First-principles data

[r2SCAN meta-GGA] RhSi (space group Pnma), I trapped at a vacancy of Rh, I next to 5 Rh and 5 Si, one Si atom moved from its own site to a site of Rh, including the vacancy's formation, I taken from I2 gas, removed Rh referred to the pure element (remark: not checked against measurements): solution energy E_sol excluding zero-point energy = 6.20 eV, heat of solution with zero-point correction = 6.22 eV
[r2SCAN+rVV10] amorphous InGaZnO4 with 6.9 OH per nm², band of the bend of OH bonded to Ga (the higher in wavenumber of 2 such; one mode per cell) at the reacting site before the step O-H* + HfCl4 → O-HfCl3* + HCl, 1.2 nm² cell (remark: such values missed their lab check in r2SCAN+rVV10; one small patch, and a learned potential made the glass): harmonic normal-mode frequency = 987 cm^-1, harmonic frequency with H replaced by D = 732 cm^-1
[LAK on r2SCAN geometries] P63mc GaN containing 2.7×10²¹ cm⁻³ of Hg_Ga substitutional defects (6.25% of Ga sites), periodic array of neutral dopants, at the undoped r2SCAN lattice, no spin-orbit coupling (remark: not checked against measurements; the valence band edge is ill-defined): majority-spin VB edge shift (doped − undoped), lowest split level = -0.272 eV, spectral weight, lowest split VBM level (majority spin) = 30 %, shift of the second-lowest majority-spin VBM-derived level upon doping = 0.186 eV, share of the valence-band-edge spectral weight in its second-lowest split component (majority spin) = 59 %
[DFT (PBEsol)] tetragonal (P42/nmc) Hf0.75Zr0.25O2 with Ti on 6.25% of the cation sites, stress-free, one quasi-random Hf23Zr7Ti2O64 cell (remark: not checked against measurements; the tetragonal cell is distorted, and is tetragonal only on average; the cell is held, and may deform if free): ε_∞ (mean) = 5.33
[transition-state theory on r2SCAN+rVV10] hydroxylated monoclinic HfO2(-111) surface with terminal and bridging OH densities of 2.3 and 2.3 nm⁻², respectively, reaction O-Ti(OiPr)3* + H2O → O-Ti(OH)(OiPr)2* + iPrOH (co-reactant's ligand exchange; following O-H* + Ti(OiPr)4 → O-Ti(OiPr)3* + iPrOH; the grafted Ti is bonded to two O of the surface), 1.31 nm² cell (remark: this method missed its lab check on barriers; the barrier may be largely the molecule's release from another site): decadic logarithm of the rate per available site in 1/s, from the gas phase over the barrier, at 1 Torr and 300 °C = -0.3, decadic logarithm of the rate per available site in 1/s, from the gas phase over the barrier, at 1 Torr and 400 °C = 0.0, base-10 logarithm of the rate constant (s⁻¹) at 100 °C, with the adsorbed state as the initial state = -6.8, base-10 logarithm of the rate constant (s⁻¹) at 200 °C, with the adsorbed state as the initial state = -2.7, base-10 logarithm of the rate constant (s⁻¹) at 300 °C, with the adsorbed state as the initial state = 0.0, base-10 logarithm of the rate constant (s⁻¹) at 400 °C, with the adsorbed state as the initial state = 1.9
[DFT-LDA] a parallel bilayer of WSi2N4 in AbBcBbA AbBcBbA stacking, at -2% biaxial strain, sites lettered from the bottom, anions in capitals (remark: not checked against measurements): ΔE relative to AbBcBbA BcCaCcB stacking = 35.65 meV per unit cell, interlayer distance between facing atomic planes = 3.584 Å
[optB88-vdW//rev-vdW-DF2] the reaction SiH4* → SiH3* + H* on Ir(211) precovered with 14.6 F per nm², 1.09 nm² cell (remark: the same calculation in rev-vdW-DF2 missed its lab check on clean surfaces' barriers; the layer rearranges into a lower form than its reference; it may split as it lands; the layer has a lower arrangement that the search missed; counts from the reactant's rearranged layer; the top may be too high, as its layer is in a higher form than the reactant's; the barrier may be too low, as DFT didn't follow the whole path): reaction barrier measured from the adsorbed reactant = 0.98 eV
[HSE06-D3(BJ)//r2SCAN+rVV10] (100) surface of Si0.5Ge0.5 in the 2×1 reconstruction with one H at each end of every dimer, etch step Cl2(g) → Cl (on a further Ge) + Cl (on a further Si), with the surface's Si-Ge parted (the first reaction of Cl2 near the Ge-Si back bond of (*Ge)(*Si)(*SiH)GeH), at a site with one Ge that starts bonded to H at 1.54, Si at 2.40, Si at 2.46 and Ge at 2.44 Å, 1.22 nm² cell (remark: not checked against measurements; one random arrangement of the alloy): adsorption energy of the pre-reaction complex (negative if exothermic) = -0.28 eV, reaction energy from separated reactants to product = -3.16 eV